Relaxed structures from a DFT study of SiCl3 adsorbed on Ni-terminated δ-Ni2Si(100) (axes b < a < c) precovered with 1.9 PF3 per nm²

They can include metastable forms and reference structures, such as a clean host or a free molecule. Learned potentials proposed many of the starting structures, and made any amorphous part.

A slab (Cl3F6Ni48P2Si25), relaxed in rev-vdW-DF2 with the first 32 atoms held:
84
Lattice="10.2355 0 0 -0.551 10.2207 0 0 0 22.5" pbc="T T F"
Ni 0.311 1.679 6
Ni 7.85 4.234 6
Ni 5.154 6.789 6
Ni 2.457 9.344 6
Ni 4.737 0.949 6.646
Ni 2.041 3.504 6.646
Ni 9.58 6.059 6.646
Ni 6.883 8.614 6.646
Si 9.008 0.055 6.872
Si 6.311 2.61 6.872
Si 3.615 5.165 6.872
Si 0.918 7.72 6.872
Si 2.542 1.332 7.232
Si -0.155 3.887 7.232
Si 7.384 6.443 7.232
Si 4.687 8.998 7.232
Ni 8.507 2.226 7.459
Ni 5.81 4.782 7.459
Ni 3.114 7.337 7.459
Ni 0.417 9.892 7.459
Ni 6.777 0.401 8.104
Ni 4.081 2.956 8.104
Ni 1.384 5.511 8.104
Ni 8.923 8.067 8.104
Ni 0.762 2.154 8.508
Ni 8.3 4.709 8.508
Ni 5.604 7.264 8.508
Ni 2.907 9.819 8.508
Ni 9.268 0.329 9.154
Ni 6.571 2.884 9.154
Ni 3.874 5.439 9.154
Ni 1.178 7.994 9.154
Si 4.993 1.221 9.305
Si 2.297 3.776 9.324
Si 9.832 6.33 9.318
Si 7.146 8.886 9.314
Si 8.726 2.459 9.792
Si 6.042 5.022 9.775
Si 3.345 7.58 9.773
Si 0.638 10.13 9.786
Ni 2.769 1.589 9.908
Ni 0.086 4.132 9.911
Ni 7.616 6.688 9.924
Ni 4.929 9.248 9.9
Ni 7.178 0.838 10.578
Ni 4.51 3.385 10.571
Ni 1.791 5.959 10.57
Ni 9.336 8.496 10.565
Ni 0.327 1.708 11.048
Ni 7.894 4.273 11.042
Ni 2.498 9.386 11.041
Ni 5.21 6.845 11.051
Ni 4.713 0.951 11.529
Ni 6.895 8.61 11.535
Ni 2.011 3.473 11.576
Ni 9.57 6.043 11.552
Si 3.619 5.168 11.938
Si 0.86 7.654 12.127
Si 8.946 0.002 12.222
Si 2.54 1.279 12.201
Si 6.24 2.535 12.197
Si 10.019 3.88 12.202
Ni 5.825 4.764 12.227
Ni 3.094 7.337 12.237
Si 4.686 8.987 12.195
Ni 0.401 9.871 12.241
Ni 8.467 2.204 12.267
Si 7.396 6.457 12.264
Ni 6.721 0.358 12.963
Ni 3.987 2.982 12.966
Ni 1.402 5.417 12.965
Ni 8.934 8.063 12.975
Si 2.138 3.602 14.185
P 6.259 0.129 14.977
P 9.262 8.275 15.019
Cl 0.924 2.247 15.174
Cl 4.072 3.323 15.232
Cl 1.634 5.47 15.246
F 4.736 0.188 15.389
F 0.52 8.322 15.536
F 6.045 8.972 15.675
F 8.774 9.593 15.744
F 6.826 1.1 16.081
F 8.705 7.225 16.054

A slab (Cl3F6Ni48P2Si25), relaxed in rev-vdW-DF2 with the first 32 atoms held:
84
Lattice="10.2355 0 0 -0.551 10.2207 0 0 0 22.5" pbc="T T F"
Ni 0.311 1.679 6
Ni 7.85 4.234 6
Ni 5.154 6.789 6
Ni 2.457 9.344 6
Ni 4.737 0.949 6.646
Ni 2.041 3.504 6.646
Ni 9.58 6.059 6.646
Ni 6.883 8.614 6.646
Si 9.008 0.055 6.872
Si 6.311 2.61 6.872
Si 3.615 5.165 6.872
Si 0.918 7.72 6.872
Si 2.542 1.332 7.232
Si -0.155 3.887 7.232
Si 7.384 6.443 7.232
Si 4.687 8.998 7.232
Ni 8.507 2.226 7.459
Ni 5.81 4.782 7.459
Ni 3.114 7.337 7.459
Ni 0.417 9.892 7.459
Ni 6.777 0.401 8.104
Ni 4.081 2.956 8.104
Ni 1.384 5.511 8.104
Ni 8.923 8.067 8.104
Ni 0.762 2.154 8.508
Ni 8.3 4.709 8.508
Ni 5.604 7.264 8.508
Ni 2.907 9.819 8.508
Ni 9.268 0.329 9.154
Ni 6.571 2.884 9.154
Ni 3.874 5.439 9.154
Ni 1.178 7.994 9.154
Si 4.996 1.224 9.316
Si 2.292 3.779 9.321
Si 9.841 6.325 9.321
Si 7.143 8.887 9.315
Si 8.738 2.47 9.768
Si 6.026 5.023 9.794
Si 3.346 7.582 9.783
Si 0.647 10.12 9.794
Ni 2.774 1.578 9.908
Ni 0.076 4.131 9.926
Ni 7.617 6.688 9.907
Ni 4.934 9.258 9.912
Ni 1.806 5.957 10.535
Ni 7.22 0.868 10.6
Ni 4.463 3.402 10.572
Ni 9.348 8.472 10.572
Ni 0.319 1.7 11.03
Ni 7.871 4.242 11.03
Ni 5.19 6.852 11.054
Ni 2.518 9.384 11.054
Ni 4.733 0.937 11.542
Ni 2.004 3.467 11.542
Ni 9.545 6.02 11.542
Ni 6.872 8.609 11.542
Si 6.245 2.567 12.138
Si 8.418 10.207 12.137
Si 2.535 1.32 12.226
Ni 5.78 4.783 12.229
Si 3.538 5.094 12.21
Si 7.373 6.435 12.226
Ni 3.091 7.313 12.244
Si 0.852 7.64 12.21
Si 4.688 8.998 12.236
Ni 0.42 9.862 12.23
Si -0.186 3.854 12.256
Ni 8.479 2.197 12.361
Ni 1.341 5.466 12.871
Ni 6.749 0.371 12.994
Ni 4.053 2.93 12.959
Ni 8.898 8.038 12.959
Si 8.448 2.161 14.546
P 3.716 2.984 15.012
P 8.965 7.702 15.012
Cl 7.023 0.657 15.285
Cl -0.038 1.611 15.509
F 2.426 3.76 15.495
Cl 7.805 3.877 15.513
F 9.815 6.46 15.496
F 3.483 1.636 15.798
F 7.63 7.387 15.791
F 4.737 3.649 16.007
F 9.562 8.759 16.012

A slab (Cl3F6Ni48P2Si25), relaxed in rev-vdW-DF2 with the first 32 atoms held:
84
Lattice="10.2355 0 0 -0.551 10.2207 0 0 0 22.5" pbc="T T F"
Ni 0.311 1.679 6
Ni 7.85 4.234 6
Ni 5.154 6.789 6
Ni 2.457 9.344 6
Ni 4.737 0.949 6.646
Ni 2.041 3.504 6.646
Ni 9.58 6.059 6.646
Ni 6.883 8.614 6.646
Si 9.008 0.055 6.872
Si 6.311 2.61 6.872
Si 3.615 5.165 6.872
Si 0.918 7.72 6.872
Si 2.542 1.332 7.232
Si -0.155 3.887 7.232
Si 7.384 6.443 7.232
Si 4.687 8.998 7.232
Ni 8.507 2.226 7.459
Ni 5.81 4.782 7.459
Ni 3.114 7.337 7.459
Ni 0.417 9.892 7.459
Ni 6.777 0.401 8.104
Ni 4.081 2.956 8.104
Ni 1.384 5.511 8.104
Ni 8.923 8.067 8.104
Ni 0.762 2.154 8.508
Ni 8.3 4.709 8.508
Ni 5.604 7.264 8.508
Ni 2.907 9.819 8.508
Ni 9.268 0.329 9.154
Ni 6.571 2.884 9.154
Ni 3.874 5.439 9.154
Ni 1.178 7.994 9.154
Si 5.004 1.212 9.312
Si 2.282 3.766 9.271
Si 9.826 6.33 9.32
Si 7.144 8.887 9.337
Si 6.057 5.041 9.741
Si 8.729 2.472 9.803
Si 3.352 7.6 9.767
Si 0.647 10.132 9.792
Ni 2.793 1.584 9.888
Ni 0.069 4.134 9.92
Ni 7.621 6.693 9.947
Ni 4.928 9.246 9.932
Ni 1.78 6.011 10.528
Ni 7.197 0.826 10.568
Ni 4.574 3.389 10.579
Ni 9.332 8.5 10.57
Ni 0.364 1.72 11.044
Ni 5.178 6.811 11.035
Ni 7.784 4.276 11.102
Ni 2.501 9.355 11.071
Ni 4.734 0.953 11.546
Ni 2.024 3.476 11.496
Ni 9.572 6.006 11.555
Ni 6.863 8.596 11.567
Si 3.576 5.136 11.765
Si 0.857 7.66 12.097
Si 2.537 1.305 12.191
Ni 8.517 2.209 12.227
Si 6.265 2.581 12.161
Ni 0.398 9.873 12.247
Si 8.398 10.197 12.212
Si -0.137 3.882 12.266
Si 7.356 6.417 12.275
Si 4.691 9.019 12.265
Ni 3.121 7.336 12.371
Ni 5.716 4.8 12.476
Ni 1.451 5.482 12.907
Ni 6.771 0.428 12.97
Ni 4.002 2.955 12.957
Ni 8.916 8.011 12.955
Si 4.706 4.824 14.449
Cl 2.911 6.224 14.659
P 6.95 0.673 15.025
P 9.128 7.723 14.999
Cl 3.641 3.08 15.231
F 9.576 6.29 15.497
F 6.644 2.093 15.649
F 8.368 0.476 15.697
F -0.045 8.568 15.805
F 7.902 7.909 15.974
F 5.548 10.026 16.032
Cl 5.8 5.419 16.099

A slab (Cl3F6Ni48P2Si25), relaxed in rev-vdW-DF2 with the first 32 atoms held:
84
Lattice="10.2355 0 0 -0.551 10.2207 0 0 0 22.5" pbc="T T F"
Ni 0.311 1.679 6
Ni 7.85 4.234 6
Ni 5.154 6.789 6
Ni 2.457 9.344 6
Ni 4.737 0.949 6.646
Ni 2.041 3.504 6.646
Ni 9.58 6.059 6.646
Ni 6.883 8.614 6.646
Si 9.008 0.055 6.872
Si 6.311 2.61 6.872
Si 3.615 5.165 6.872
Si 0.918 7.72 6.872
Si 2.542 1.332 7.232
Si -0.155 3.887 7.232
Si 7.384 6.443 7.232
Si 4.687 8.998 7.232
Ni 8.507 2.226 7.459
Ni 5.81 4.782 7.459
Ni 3.114 7.337 7.459
Ni 0.417 9.892 7.459
Ni 6.777 0.401 8.104
Ni 4.081 2.956 8.104
Ni 1.384 5.511 8.104
Ni 8.923 8.067 8.104
Ni 0.762 2.154 8.508
Ni 8.3 4.709 8.508
Ni 5.604 7.264 8.508
Ni 2.907 9.819 8.508
Ni 9.268 0.329 9.154
Ni 6.571 2.884 9.154
Ni 3.874 5.439 9.154
Ni 1.178 7.994 9.154
Si 5.003 1.222 9.339
Si 2.305 3.775 9.32
Si 9.828 6.324 9.279
Si 7.134 8.888 9.318
Si 0.663 10.162 9.727
Si 8.742 2.456 9.803
Si 6.036 5.021 9.8
Si 3.352 7.592 9.758
Ni 2.782 1.586 9.922
Ni 0.09 4.134 9.9
Ni 7.618 6.699 9.909
Ni 4.919 9.244 9.936
Ni 7.189 0.825 10.573
Ni 4.487 3.373 10.569
Ni 1.857 5.96 10.584
Ni 9.361 8.604 10.556
Ni 7.889 4.261 11.048
Ni 2.432 9.372 11.023
Ni 0.361 1.621 11.1
Ni 5.122 6.817 11.07
Ni 9.552 6.018 11.493
Ni 6.858 8.578 11.539
Ni 4.709 0.904 11.565
Ni 2.009 3.507 11.552
Si 0.853 7.687 11.884
Si 2.525 1.339 12.23
Ni 8.489 2.198 12.241
Si 6.243 2.516 12.218
Si -0.168 3.861 12.217
Ni 5.791 4.738 12.226
Si 3.551 5.111 12.176
Si 7.351 6.41 12.23
Si 8.422 10.199 12.164
Si 4.667 8.97 12.271
Ni 3.058 7.341 12.401
Ni 0.434 9.857 12.566
Ni 8.909 7.983 12.839
Ni 6.775 0.345 12.967
Ni 4.051 2.945 12.961
Ni 1.297 5.528 12.962
Si 2.358 7.537 14.461
Cl 1.152 9.336 14.815
P 7.135 0.13 15
P 4.1 2.983 15.036
Cl 0.926 6.059 15.194
F 7.245 8.995 15.484
F 8.143 1.117 15.71
F 5.504 3.062 15.76
F 3.403 4.168 15.81
F 3.485 1.793 15.87
Cl 3.72 7.588 16.015
F 5.975 0.196 16.065

A slab (Cl3F6Ni48P2Si25), relaxed in rev-vdW-DF2 with the first 32 atoms held:
84
Lattice="10.2355 0 0 -0.551 10.2207 0 0 0 22.5" pbc="T T F"
Ni 0.311 1.679 6
Ni 7.85 4.234 6
Ni 5.154 6.789 6
Ni 2.457 9.344 6
Ni 4.737 0.949 6.646
Ni 2.041 3.504 6.646
Ni 9.58 6.059 6.646
Ni 6.883 8.614 6.646
Si 9.008 0.055 6.872
Si 6.311 2.61 6.872
Si 3.615 5.165 6.872
Si 0.918 7.72 6.872
Si 2.542 1.332 7.232
Si -0.155 3.887 7.232
Si 7.384 6.443 7.232
Si 4.687 8.998 7.232
Ni 8.507 2.226 7.459
Ni 5.81 4.782 7.459
Ni 3.114 7.337 7.459
Ni 0.417 9.892 7.459
Ni 6.777 0.401 8.104
Ni 4.081 2.956 8.104
Ni 1.384 5.511 8.104
Ni 8.923 8.067 8.104
Ni 0.762 2.154 8.508
Ni 8.3 4.709 8.508
Ni 5.604 7.264 8.508
Ni 2.907 9.819 8.508
Ni 9.268 0.329 9.154
Ni 6.571 2.884 9.154
Ni 3.874 5.439 9.154
Ni 1.178 7.994 9.154
Si 5.001 1.217 9.302
Si 2.281 3.767 9.276
Si 9.826 6.331 9.333
Si 7.149 8.883 9.335
Si 6.059 5.037 9.745
Si 8.725 2.468 9.807
Si 3.354 7.6 9.762
Si 0.645 10.135 9.791
Ni 2.788 1.586 9.891
Ni 0.066 4.136 9.926
Ni 4.933 9.251 9.911
Ni 7.621 6.686 9.954
Ni 1.786 6.01 10.528
Ni 7.191 0.825 10.579
Ni 4.579 3.385 10.58
Ni 9.328 8.504 10.566
Ni 0.353 1.724 11.045
Ni 5.174 6.812 11.027
Ni 7.796 4.269 11.097
Ni 2.499 9.348 11.073
Ni 4.72 0.957 11.526
Ni 2.018 3.475 11.501
Ni 9.57 6.014 11.575
Ni 6.871 8.582 11.562
Si 3.577 5.128 11.768
Si 0.866 7.665 12.074
Si 2.532 1.313 12.202
Ni 8.502 2.197 12.246
Si 6.259 2.568 12.2
Si 4.676 8.994 12.209
Ni 0.394 9.883 12.237
Si 8.381 10.197 12.234
Si -0.147 3.882 12.273
Si 7.377 6.422 12.3
Ni 3.118 7.322 12.388
Ni 5.733 4.801 12.452
Ni 1.444 5.477 12.908
Ni 6.721 0.384 12.959
Ni 4.003 2.962 12.953
Ni 8.943 8.037 12.971
Si 4.786 4.894 14.438
Cl 2.972 6.257 14.641
P 6.337 0.155 14.987
P 9.319 8.208 15.01
Cl 3.801 3.132 15.251
F 4.827 0.145 15.456
F 0.584 8.07 15.498
F 6.213 9.027 15.693
F 9.003 9.573 15.744
F 6.894 1.167 16.06
Cl 5.887 5.541 16.062
F 8.675 7.23 16.067
